a-SiO2 functionalized with OH at 4.1 groups/nm², N atom (in C4H12N, which has no bond to the surface; bonded to 3 H and C; donating 2 H bonds to O) of reacted tBuNH2 (turned into C4H12N (with H from the slab, with no bond to the surface)), coverage 0.69 per nm² / HSE06 ΔSCF on r2SCAN+rVV10 geometries (remark: not checked against measurements; one small patch, and a learned potential made the glass; the surface is metastable, as it has a lower form; other products may be lower) / core-level N 1s binding-energy shift (relative to N bonded to 2 H and C in gaseous tBuNH2): 2.82 eV
Si0.5Ge0.5(100), with OH on each dimer's Si and H on its Ge, on alternate sides of the row, etch step (*Ge)2(*GeH)Si(OH) + HF(g) + H2O(g) → (*Ge)2(*GeH)SiF + H2O(g) + H2O(g) (HF replacing OH, with H2O as the proton's relay), at the Si that starts bonded to O at 1.66, Ge at 2.39, Ge at 2.39 and Ge at 2.46 Å, whose 1.66 Å bond breaks, 1.22 nm² cell / HSE06-D3(BJ)//r2SCAN+rVV10 with a CCSD(T) cluster correction (remark: r2SCAN+rVV10 missed its lab check on barriers; one random arrangement of the alloy; the saddle covers only part of the step) / reaction barrier measured from the adsorbed initial state: 0.72 eV / transition state energy ETS referenced to the free reactants: -0.37 eV / backward barrier from the surface-bound products: 0.72 eV / effective activation energy Ea,eff (largest rise from any state to any subsequent state, desorption included): 0.75 eV